At the DFT (PBEsol) level, TiTaZr2Si4 (Pm) (2/2 SL) shows a DOS within ~0.4 eV of EF of 0.403 states/eV per atom. At the DFT (PBE) level, PdCu (P4/mmm) (3/3 SL) (remark: doubtful) shows a DOS within ~0.4 eV of EF of 0.732 states/eV per atom. According to DFT (LDA), Cr (Im-3m) has a DOS within ~0.4 eV of EF of 0.718 states/eV per atom, a polarization-averaged intraband plasma energy of 7.636 eV and a direction-averaged ρλ of 5.501 10⁻¹⁶ Ω m². According to SCAN, NiCoSi4 (P4/mmm) has a DOS within ~0.4 eV of EF of 0.184 states/eV per atom. At the DFT (PBE) level, ordered TiTaSi1.5Ge0.5 (Pm) shows a DOS within ~0.4 eV of EF of 0.620 states/eV per atom. At the DFT (PBEsol) level, ordered Na0.5Li0.5Te (P3m1) shows a DOS within ~0.4 eV of EF of 0.120 states/eV per atom. At the DFT (PBE) level, NbTiZrN3 (P3m1) shows a DOS within ~0.4 eV of EF of 0.394 states/eV per atom. According to DFT (PBEsol), HfZr3C2N2 (Cmmm) (1 + 1 superlattice) has a DOS within ~0.4 eV of EF of 0.249 states/eV per atom. According to DFT (PBE), PtTiGe2 (Pmn21) has a DOS within ~0.4 eV of EF of 0.454 states/eV per atom. At the DFT (LDA) level, MnCoAs4 (P2/m) shows a DOS within ~0.4 eV of EF of 0.494 states/eV per atom, a spin polarization ratio near the Fermi energy of -31.05 % and a largest atomic spin magnetic moment of 0.539 Bohr magnetons. At the RPBE level, ordered W0.5Mo0.5Co3 (P-6m2) shows a DOS within ~0.4 eV of EF of 0.926 states/eV per atom, a spin polarization ratio near the Fermi energy of -6.50 % and a largest atomic spin magnetic moment of 0.404 Bohr magnetons. At the PBE+rVV10L level, Ta2WNbS3Te3Se2 (P3m1) (1/1 SL) shows a DOS within ~0.4 eV of EF of 0.633 states/eV per atom. According to DFT (PBEsol), D022 Ga3Ta has a DOS within ~0.4 eV of EF of 0.256 states/eV per atom. According to DFT (PBE), ZrHfCN (P3m1) (1/1 SL) has a DOS within ~0.4 eV of EF of 0.320 states/eV per atom. At the DFT (LDA) level, ZrTiSe4 (P-3m1) (2 + 2 superlattice) shows a DOS within ~0.4 eV of EF of 0.291 states/eV per atom. According to DFT (r2SCAN), WTaS4 (P-6m2) has a DOS within ~0.4 eV of EF of 0.319 states/eV per atom. At the LAK level, ordered Hf1.5Zr1.5CN (R32) (1/1 SL) shows a DOS within ~0.4 eV of EF of 0.535 states/eV per atom. According to r²SCAN+rVV10, VTi2ZrSi2Ge2 (Pmmm) (2/2 SL) has a DOS within ~0.4 eV of EF of 0.551 states/eV per atom. At the DFT (LDA) level, AlPtHf2 (Pmmm) shows a DOS within ~0.4 eV of EF of 0.847 states/eV per atom. At the DFT (r2SCAN) level, NiCoSi2Ge2 (P4mm) (1/1 SL) shows a DOS within ~0.4 eV of EF of 0.225 states/eV per atom. According to DFT (PBEsol), BiLaCa (Cmm2) (2/2 SL) has a DOS within ~0.4 eV of EF of 0.810 states/eV per atom. According to DFT (LDA), HfTiSe2Te2 (P3m1) (remark: doubtful) has a DOS within ~0.4 eV of EF of 0.336 states/eV per atom. According to DFT (PBE), ordered W0.5Mo0.5N (P63/mmc) has a DOS within ~0.4 eV of EF of 0.363 states/eV per atom. At the DFT (r2SCAN) level, IrCo (P-6m2) (1/1 SL) (remark: not the ground state) shows a DOS within ~0.4 eV of EF of 0.857 states/eV per atom, a spin polarization ratio near the Fermi energy of -19.16 % and a largest atomic spin magnetic moment of 2.070 Bohr magnetons. According to DFT (LDA), Fe2SbSe (P-6m2) has a DOS within ~0.4 eV of EF of 1.040 states/eV per atom, a spin polarization ratio near the Fermi energy of -32.26 % and a largest atomic spin magnetic moment of 1.251 Bohr magnetons. According to DFT (PBE), MoN (P63/mmc) has a DOS within ~0.4 eV of EF of 0.401 states/eV per atom. At the DFT (r2SCAN) level, TiMo2RuCN (Imm2) (1 + 1 superlattice) shows a DOS within ~0.4 eV of EF of 0.513 states/eV per atom. According to MS2, Ta2W2GeSi7 (Imm2) (1 + 1 superlattice) has a DOS within ~0.4 eV of EF of 0.241 states/eV per atom. According to DFT (PBEsol), Al2In4PNSb4 (P-4m2) (1/1 SL) has a DOS within ~0.4 eV of EF of 0.149 states/eV per atom. According to SCAN, LaCa (P4/mmm) (1/1 SL) has a DOS within ~0.4 eV of EF of 1.619 states/eV per atom. According to DFT (PBEsol), InNiCuAg (P4/mmm) (2/2 SL) has a DOS within ~0.4 eV of EF of 0.442 states/eV per atom. At the DFT (PBEsol) level, HfTiSiGe (Pmma) (2 + 2 superlattice) shows a DOS within ~0.4 eV of EF of 0.578 states/eV per atom.